DFT results

Ta7Rh8Sr16SbO48 in I4/m, (110) face; DFT (r2SCAN) (remark: may be polar); surface energy: 1.42 J/m2
Zn3AuBa2 in Fmmm, neutral zinc monovacancy (V(Zn)), Zn-rich conditions; DFT (r2SCAN); formation energy: 0.53 eV
Mo6WNb3 in P21/m, (113) face; DFT (r2SCAN); surface energy: 2.94 J/m2
NiZnGeO4 in Pnma; r²SCAN+U; density: 5.68 g/cm³; energy above competing phases: 74 meV/atom
SnZnCuAgTe4 in I-4; DFT (r2SCAN); volume: 30.4 Å³/atom
orthorhombic holmium orthoaluminate; DFT (r2SCAN); formation energy: -3.68 eV/atom
Pt8Sr3Rb in R3m; DFT (r2SCAN); shear modulus: 53 GPa; Young's modulus: 139 GPa
Ag2CdGeTe2S2 in C2, neutral Ag vacancy, Ag-rich; r²SCAN+rVV10; formation energy: 0.41 eV
HgCd4Te5 in R3m, interstitial Co; r²SCAN+rVV10; volume that one added Co atom takes up: -2.5 Å³; change of the cell's net moment with one Co atom added: 1 μB
Ti5Al2C3 in R-3m, neutral Al vacancy; DFT (r2SCAN); change of the net moment by a vacancy: 0.07 μB
TaCsN2 in I-42d; DFT (r2SCAN); volume: 21.3 Å³/atom
Zn3Rb2S4 in Ibam; hybrid DFT (HSE06); calculated least direct gap: 3.82 eV
Ca7Ni12WO32 in P1; r²SCAN+U (remark: the magnetic order is undecided); magnetic moment: 0.08 μB/atom
Nb4SiB in P4/mcc; DFT (r2SCAN); formation energy: -0.61 eV/atom
Ca2AlNbO6 in Fm-3m; r²SCAN+rVV10; density: 4.39 g/cm³; energy above competing phases: 53 meV/atom; cohesive energy: 6.49 eV/atom
Sc4SbTe3 in I4/mmm; r²SCAN+rVV10; magnetic moment: 0.00 μB/atom
YZr3N4 in C2/m; DFT (r2SCAN); formation energy: -1.94 eV/atom
Ga2Zr2Sc in P4/mbm; DFT (r2SCAN); elongation of the equilibrium shape: 1.04; flatness of the equilibrium shape: 1; share of the equilibrium shape on its main form of face: 31 %; mean surface energy of the equilibrium shape: 1.73 J/m²; formation energy of a 5 nm particle: -0.349 eV per atom; sphericity of the equilibrium shape: 0.97
Sc6O5 in C2/m; DFT (r2SCAN); density: 4.37 g/cm³; energy above competing phases: 72 meV/atom; cohesive energy: 6.34 eV/atom; states at Fermi level: 0.47 per eV per atom
Al2Zn3S6 in R3; r²SCAN+rVV10; volume: 20.4 Å³/atom
L12 Pd3Ti in Pm-3m; DFT (r2SCAN); bulk modulus: 199 GPa
AuBe8Ge7As16 in I-4, (112) surface; DFT (r2SCAN) (remark: perhaps lowered by a distortion); surface energy: 0.97 J/m2
Hf3ScS6 in C2/m; DFT (PBEsol); formation energy: -1.74 eV/atom
LuHfN2 in R-3m, (10-17) surface; DFT (r2SCAN); surface energy: 2.00 J/m2
Ti7ZrBa8O24 in I4mm; hybrid DFT (HSE06); calculated band gap: 3.34 eV
WHf7Zn16O32 in C2/m; DFT (r2SCAN) (remark: the magnetic order is undecided); magnetic moment: 0.04 μB/atom
wurtz-stannite CdAg2GeS4; the study of doping limits (r²SCAN, against HSE06's band edges); n-type doping limit below the conduction-band bottom: 0.35 eV; p-type doping limit above the valence-band top: 0.20 eV
SnPd14Mg in P4/mmm; DFT (r2SCAN); formation energy: -0.26 eV/atom
RuSn7O16 in C2; r²SCANh; volume: 11.6 Å³/atom
wurtz-stannite GaCd2AgS4; DFT (r2SCAN); density: 4.69 g/cm³; energy above competing phases: -1 meV/atom; cohesive energy: 3.18 eV/atom [expt.: density = 4.726 g/cm³ (orthorhombic, X-ray density)]
Al2Ca3Si3O12 garnet; hybrid DFT (HSE06); calculated least direct gap: 7.06 eV; density: 3.60 g/cm³; energy above competing phases: -7 meV/atom [expt.: density = 3.59 g/cm³ (garnet, 298 K)]
La3O3Se in C2/m, (100) face; DFT (r2SCAN); surface energy: 0.53 J/m2